First-principles data

When PtSiCSn (Pmm2) is calculated with PBEsol, the reflectance R at λ = 589 nm is 57.87 %, the index of refraction at 589 nm is 2.198, the extinction coefficient at 589 nm is 3.262, the index of refraction at 193 nm is 1.803 and the extinction coefficient at 193 nm is 1.927. When Zn₃Ni₂Nb (P4/mmm) is calculated with PBEsol, the volume is 12.8 Å^3/atom. We ran PET-MAD-S 1.6 (machine-learned potential) on Cu₃Pd₂ (I4/mmm) and found that its lowest zone-center optical phonon frequency (negative if imaginary) is 116.7 cm-1. When C₁₄H₁₄N₄Se₄ (P1̄) is calculated with r2SCAN+D3(BJ) (remark: doubtful: the gap is so narrow that the bands may be crossed or inverted), the calculated energy gap is 0.08 eV. We ran r2SCAN on AlGaN₂ (Cm) and found that its minimum first-shell distance around Al is 1.882 Å and its longest Al–X distance (X = first-shell neighbor) is 1.908 Å. When Lu₃CP (Cmcm) (constrained to the Sc₃CP lattice) is calculated with optB88-vdW, the density of states within about 0.2 eV of the Fermi energy is 0.698 states/eV per atom. When SiO₂ (P6₃22) (-0.8% uniaxial strain parallel to [112̄0]) is calculated with HSE06, the strong-absorption onset (α = 10 μm⁻¹) is 9.687 eV, the reflectance R at λ = 589 nm is 2.834 %, the index of refraction at 589 nm is 1.405, the extinction coefficient at 589 nm is 0.000, the index of refraction at 193 nm is 1.479 and the extinction coefficient at 193 nm is 0.000. When unstrained SiO2 (quartz, P3121) is measured, the refractive index is 1.55 (visible range). We ran LDA on C₆H₉N₃S₂ (P2₁) ((001)-plane biaxial strain: -3%) and found that its calculated minimum direct band gap is 1.612 eV.